Compound & System & Method & Remark & Result \\
\hline
surface reaction PF$_3$_ads → PF$_2$_ads + F_ads on single-crystal Rh(211) & - & harmonic transition-state theory on optB88-vdW//rev-vdW-DF2 & the same calculation in rev-vdW-DF2 missed its lab check on barriers & lg(k$_{fwd}$/s⁻¹) at 200 °C 5.5; lg(k$_{fwd}$/s⁻¹) at 300 °C 6.7; lg(k$_{fwd}$/s⁻¹) at 400 °C 7.6; 300 °C reverse rate constant per site at unit coverages, log10(k/s⁻¹) 5.4; log10 of the reactive sticking probability at 300 °C 0.0 \\
the reaction SiH3F* → SiH3* + F* on Mo(321) & - & harmonic transition-state theory on RPBE//rev-vdW-DF2 & it probably has a faster way to split; only an estimate, as no saddle converged & lg(k$_{fwd}$/s⁻¹) at 200 °C 3.9; lg(k$_{fwd}$/s⁻¹) at 300 °C 5.5; lg(k$_{fwd}$/s⁻¹) at 400 °C 6.6; 300 °C reverse rate constant per site at unit coverages, log10(k/s⁻¹) -2.2; log10 of the reactive sticking probability at 300 °C 0.0 \\
surface reaction CH$_2$CCHC_ads → CHCCHC_ads + H_ads on single-crystal Ru(10$\bar{1}$1) & - & harmonic transition-state theory on rev-vdW-DF2 & this method missed its lab check on barriers & lg(k$_{fwd}$/s⁻¹) at 200 °C 11.1; lg(k$_{fwd}$/s⁻¹) at 300 °C 11.5; lg(k$_{fwd}$/s⁻¹) at 400 °C 11.8; 300 °C reverse rate constant per site at unit coverages, log10(k/s⁻¹) 7.2 \\
dissociation of adsorbed SiF$_4$ into SiF$_3$* and F* on Si-terminated CoSi$_2$(111) & - & harmonic transition-state theory on rev-vdW-DF2 & this method missed its lab check on barriers & lg(k$_{fwd}$/s⁻¹) at 200 °C 1.2; lg(k$_{fwd}$/s⁻¹) at 300 °C 3.1; lg(k$_{fwd}$/s⁻¹) at 400 °C 4.4; 300 °C reverse rate constant per site at unit coverages, log10(k/s⁻¹) -0.4; log10 of the reactive sticking probability at 300 °C -10.3 \\
reaction IrF2* + H* → IrF* + HF* on Ir(211) precovered with 3.7 N per nm² & slab cell with a surface area of 1.09 nm² & harmonic transition-state theory on optB88-vdW//rev-vdW-DF2 & the same calculation in rev-vdW-DF2 missed its lab check on clean surfaces' barriers; an adsorbed state may be short-lived & log10 of the forward rate coefficient in s⁻¹ per surface site at 200 °C, for unit coverages of the reactants 11.5; log10 of the forward rate coefficient in s⁻¹ per surface site at 300 °C, for unit coverages of the reactants 11.7; log10 of the forward rate coefficient in s⁻¹ per surface site at 400 °C, for unit coverages of the reactants 11.9 \\
reaction Ti(CH3CH(CH3)O)3* → Ti(CH3CH(CH3)O)2* + CH3CH(CH3)O* on Si-terminated C54-TiSi2(111) & - & harmonic transition-state theory on rev-vdW-DF2 & this method missed its lab check on barriers; no saddle was found on the path & lg(k$_{fwd}$/s⁻¹) at 200 °C 2.4; lg(k$_{fwd}$/s⁻¹) at 300 °C 4.1; lg(k$_{fwd}$/s⁻¹) at 400 °C 5.4; 300 °C reverse rate constant per site at unit coverages, log10(k/s⁻¹) 8.7 \\
*CH$_2$NCCH → *CHCNCH + *H on the Al/Co-terminated CoAl(110) facet & - & harmonic transition-state theory on optB88-vdW//rev-vdW-DF2 & the same calculation in rev-vdW-DF2 missed its lab check on barriers & lg(k$_{fwd}$/s⁻¹) at 200 °C 10.1; lg(k$_{fwd}$/s⁻¹) at 300 °C 10.7; lg(k$_{fwd}$/s⁻¹) at 400 °C 11.2; 300 °C reverse rate constant per site at unit coverages, log10(k/s⁻¹) 5.1; log10 of the reactive sticking probability at 300 °C 0.0 \\
surface reaction SiCl$_4$(ads) → SiCl$_3$(ads) + Cl(ads) on Ni/Si-terminated NiSi(111) with 2.6 Si adatoms per nm² & slab cell with a surface area of 1.16 nm² & harmonic transition-state theory on r²SCAN+rVV10//rev-vdW-DF2 & the same calculation in rev-vdW-DF2 missed its lab check on clean surfaces' barriers; may be too fast, as any rise to the separated fragments isn't counted & lg(k$_{fwd}$/s⁻¹) at 200 °C 4.3; lg(k$_{fwd}$/s⁻¹) at 300 °C 5.7; lg(k$_{fwd}$/s⁻¹) at 400 °C 6.7; log10 of the reactive sticking probability at 300 °C -6.6 \\
reaction SiOH* → OH* + Si* on Si-terminated hexagonal MoSi2(10-11) & - & harmonic transition-state theory on rev-vdW-DF2 & this method missed its lab check on barriers & lg(k$_{fwd}$/s⁻¹) at 200 °C 3.3; lg(k$_{fwd}$/s⁻¹) at 300 °C 4.9; lg(k$_{fwd}$/s⁻¹) at 400 °C 6.0; 300 °C reverse rate constant per site at unit coverages, log10(k/s⁻¹) 4.5 \\